Crystal, Symmetry, Case, Theory, Remark, Result
H at an interstitial site in amorphous In-W oxide (In:W = 14:1 at. ratio), -, site-averaged, HSE06 (relaxed in HSE06), a learned potential made the glass; not checked against measurements; in r2SCAN it would probably ionise first at most sites, minimum one-step diffusion barrier for H hopping between metal neighbors in the -1 charge state 0.93 eV
amorphous In-Ga-Zn oxide (In:Ga:Zn = 3:1:1), -, "O atom (bonded to 3 In; 3.30 Å from the defect) at an O vacancy (charge +2; the missing O was bonded to 4 In; nearest metals In at 2.2 Å, In at 2.5 Å, In at 2.6 Å, In at 2.7 Å and In at 3.1 Å)", r²SCAN, such values missed their lab check; a learned potential made the glass, C_Q (e²qQ/h) of ¹⁷O 5.21 MHz; asymmetry parameter η of the electric field gradient tensor 0.39
Cl/Pd(100) with 9.9 Cl atoms nm⁻² adsorbed on the originally clean surface, -, "reaction 1/2 Cl2(g) → Cl(surface), A = 1.21 nm² per surface cell", RPBE//r2SCAN+rVV10, r2SCAN+rVV10 missed its lab check; its electronic state is in doubt; r2SCAN+rVV10's magnetism here may be an artefact, "avg. reaction energy, zero to current coverage -0.79 eV; mean energy of reaction for raising the coverage from 6.6 per nm² to this value 0.02 eV"
clean InP(110) surface, -, "etch step (*P)2(*PH)InCl → the surface without it + InCl(g) (InCl leaving; once the site has reacted with 1 HCl), A = 1.47 nm² per surface cell", r2SCAN+rVV10, not checked against measurements, ΔEr for forming the separated products 2.95 eV
chlorine transfer to the surface (SiHCl3* → SiHCl2* + Cl*) on tetragonal WSi2(112) with Si termination and an initial Si adatom density of 14.5 nm⁻², -, lateral cell area: 1.24 nm², harmonic transition-state theory on r2SCAN+rVV10//rev-vdW-DF2, the same calculation in rev-vdW-DF2 missed its lab check on clean surfaces' barriers; the search may have missed a lower arrangement of the layer; the saddle is mainly another motion than the bond's breaking, log₁₀ of the surface reaction probability per collision from the gas phase at 300 °C -4.2
"aqueous cleavage of the Zn-O bond of Zn(OH)(H2O)2-OIn(OH)2(H2O) (a cluster model of an oxide of In, Ga, Zn or Sn, such as IGZO or ITO) by HF with H3O⁺", -, "pathway with the new ligand coordinating to the metal first, 3 additional explicit waters, preformed etchant complex at 1 mol/L", PBE0-D3(BJ)/SMD//B3LYP-D4, "this method missed its lab check; includes the metal's uptake of water; the metal may hold too few waters; forms with a further bridge, which can be much lower, were left out", activation free energy from the separated reactants to the first transition state (Zn–F bond formation) at 25 °C -74.0 kJ/mol
Si3N4 on the polar faces of GaN, -, N atom (bonded to 4 Si at 1.78 to 1.96 Å; 2.1 Å from the defect's centre; 4.1 Å into the amorphous Si3N4 from the interface at the N face (000-1) of GaN) at an N vacancy (charge +3; 4.0 Å into the amorphous Si3N4 from the interface at the N face (000-1) of GaN) in a stack, HSE, one small model of the interface, ground-state intrinsic atomic orbital charge q_IAO of N -1.03 e
ditungsten nitride (W2N), "I4_1/amd, tetragonal", Si_W, r²SCAN, not checked against measurements; the host's order may not be its lowest; the ideal crystal is unstable in this method, dissolution energy of Si with elemental bulk Si and W as reference states 0.44 eV
"hydroxylated monoclinic HfO2(-111) slab carrying 2.3 terminal OH groups, 2.3 bridging OH groups and 2.3 H2O molecules per square nanometer of surface", -, "N atom (in C8H24N4Ta; bonded to 2 C and Ta; one of 3 alike) of the adsorbed product of the step O-H* + Ta(NMe2)5 → O-Ta(NMe2)4* + HNMe2, θ = 0.76 nm⁻²", r2SCAN ΔSCF on r2SCAN+rVV10 geometries, "its lab check passed, but had no case like this; the product may have lower forms", "EB(N 1s) (adsorbate-free surface E_vac = 0, calibrated to one experimental line) 402.63 eV"
"aqueous conversion of [Cd(C2HO4)(H2O)5]⁺ (octahedral, singlet, ligand bound by 1 carboxyl O, protonated at carboxyl O) to [Cd(C2HO4)(H2O)6]⁺ (pentagonal bipyramidal, singlet, ligand bound by 1 carboxyl O, protonated at carboxyl O)", -, "balanced by liquid water; ligand, in any protonation state: oxalate", ωB97M-V/SMD//B3LYP-D4 with no outer waters, not checked against measurements, standard Gibbs free energy change at 25 °C 8.6 kJ/mol
"hydrogenated amorphous carbon (a-C:H, 36 at.% H, C96H54 cell)", -, "reaction C-C + HBr → C-Br + H-C of one molecule with one C-C bond, at one 1.58 Å bond picked for a low transition state, with the attacked C bonded to 1 H and 2 C, and the leaving C to 4 C at angles of 91°, 113° and 133° to the bond", r2SCAN+rVV10, the glass is a bond-switching model; the search may have missed a lower form, ΔZPE of reaction (vs. free molecule + bare glass) 0.20 eV
the reaction SiHCl3* → SiHCl2* + Cl* on Si-terminated CoSi2(111) precovered with 6.3 CH2CHCH2 per nm², -, 1.12 nm² cell, RPBE//rev-vdW-DF2, "the surface itself rearranges; the search may have missed a lower arrangement of the layer; the barrier may be too low, as DFT didn't follow the whole path; the reactant is unbound in this method, so this means little", activation energy from the adsorbed reactant 4.50 eV
bixbyite diindium trioxide, -, "Zn_In–Zr_In pair, lowest-energy configuration for each charge state", HSE, not checked against measurements, lowest principal elastic dipole moment at charge 0 (positive sign: defect expands the lattice) -5.8 eV; intermediate eigenvalue of the elastic dipole tensor in charge state 0 (positive for lattice expansion) -4.6 eV; largest principal value of the elastic dipole tensor in charge state 0 (positive for lattice expansion) -4.3 eV
α-cristobalite SiO2(101) with 4.9 single silanols per nm², -, "reaction O-Sn(OMe)3* + H2O → O-Sn(OH)(OMe)2* + MeOH (co-reactant's ligand exchange; following O-H* + Sn(OMe)4 → O-Sn(OMe)3* + MeOH; the grafted Sn is bonded to one O and one OH of the surface), 1.63 nm² cell", transition-state theory on HSE06-D3(BJ)//r2SCAN+rVV10, r2SCAN+rVV10 missed its lab check on barriers; the products lie above the transition state, log10 of the first-order rate constant in s⁻¹ for barrier crossing from the adsorbed state at 100 °C 8.1; log10 of the first-order rate constant in s⁻¹ for barrier crossing from the adsorbed state at 200 °C 9.2; log10 of the first-order rate constant in s⁻¹ for barrier crossing from the adsorbed state at 300 °C 9.9; log10 of the first-order rate constant in s⁻¹ for barrier crossing from the adsorbed state at 400 °C 10.4
hydroxylated wurtzite ZnO(0001) (5.6 bridging OH/nm²), -, "surface Zn atom (bonded to 4 O; 1.4 Å below the adsorbate-free surface's top heavy atom) beside the adsorbed product of the step OH* + NH3 → NH2* + H2O, θ = 0.92 nm⁻²", r2SCAN on r2SCAN+rVV10 geometries, the slab has an unscreened polarization field; the product may have lower forms, ground-state partial charge on Zn from Bader analysis 1.28 e; Bader charge of Zn with the core hole (hole charge included) 1.85 e
gas-phase dissociative ionization e⁻ + MoOCl(OiPr) → MoO(OiPr) + Cl⁺ + 2 e⁻, -, -, CCSD(T)//ωB97X-D3(BJ), not checked against measurements; some of this molecule's thresholds have a large triples correction, thermodynamic threshold energy at 0 K 17.21 eV
gaseous GaMe3(SMe2), -, name: (dimethyl sulfide)trimethylgallium, CCSD(T)//ωB97X-D3(BJ), not checked against measurements, VIE 8.92 eV; adiabatic IE 7.84 eV; adiabatic electron affinity (AEA) with the anion as a loose complex of fragments 0.18 eV; E(neutral) − E(anion) at the optimised anion geometry (weakly bound fragments) 3.47 eV
a Si vacancy near the interface of Si3N4 on Si(001), -, "1.2 Å into the Si from interface 1, at a site bonded to 2 N + 2 Si", r²SCAN, one site in one model; the defect moves or rebonds away from this site; includes a wider rearrangement of the stack; its rebonding leaves an atom further out short of a bond; the same calculation in HSE06 missed its lab check, thermodynamic transition level ε(0/-1) relative to the Si valence band maximum 0.65 eV
bare Si0.5Ge0.5(100)-p(2×2) with asymmetric dimers, -, "one impact of a neutral 50 eV Ar atom, incident 55° off normal, on a line 1.65 Å from Ge at the top and 1.99 Å from Ge 1.5 Å below the top, slab at 0 K, depth measured down from the highest host atom, negative above it", r2SCAN molecular dynamics, "one trajectory, not a mean", projectile depth after 26.7 fs -1.15 angstrom; projectile depth after 31.1 fs -0.93 angstrom; projectile depth after 42.9 fs -0.51 angstrom; projectile depth after 50.1 fs -0.54 angstrom; projectile depth after 75.9 fs -1.44 angstrom; projectile depth after 96.2 fs -2.69 angstrom
periodic (111) heterostructure of alternating CaTiO3 and CaZrO3 perovskite layers, -, "P21/c structure, 1/1 cation layers per period, no external stress, a ≤ b ≤ c in pseudocubic notation", r2SCAN+rVV10, not checked against measurements, lattice parameter a 3.899 angstrom; lattice parameter b 3.911 angstrom; c lattice parameter 3.911 angstrom; unit-cell volume per formula unit (V/Z) 59.61 Å3; mean interoctahedral B–X–B bond angle 149.2 degrees; maximum deviation of the cell angles from 90° 1.6 degrees
MgO, Fm-3m, "S on O's site, charge +3, spin 1/2, about C1 symmetry, nucleus: O with 6 Mg at 2.10 to 2.17 Å, 2.84 Å from the atom with the most spin", r2SCAN on HSE06 geometries, this charge is never the stable one; in a test radical the isotropic part was over 25% off the all-electron value, ¹⁷O isotropic hyperfine coupling constant -16.1 MHz; ¹⁷O anisotropic hfi parameter (A∥ − a)/2 -15.7 MHz
amorphous indium gallium zinc oxide with an atomic ratio of In:Ga:Zn = 10:1:1, -, "In atom (bonded to 5 O at 2.05 to 2.27 Å), defect-free quenched configuration #5", LAK on r2SCAN geometries, "such values missed their lab check, which had only other elements; a learned potential made the glass", ¹¹⁵In nuclear quadrupole coupling constant (C_Q) -168 MHz
dimerized Si(100)-(2×1) with one terminal Si-F bond per dimer atom, -, "etch step (*Si)2(*SiF)SiF + H2O(g) → (*Si)2SiF(OH) + *SiHF (H2O breaking the Si-Si dimer bond), 1.18 nm² slab model", HSE06-D3(BJ)//r2SCAN+rVV10, r2SCAN+rVV10 missed its lab check on barriers, E(TS) − E(adsorbed reactants) 1.20 eV
HCOOH on the (211) surface of rhodium precovered with 2.8 CH2CHCH2 species per nm², -, lateral cell area: 1.07 nm², rev-vdW-DF2, this method missed its lab check on clean surfaces, adsorption energy (negative values indicate binding) -0.59 eV; ΔΔE_ads vs. clean surface (positive = weaker binding) 0.41 eV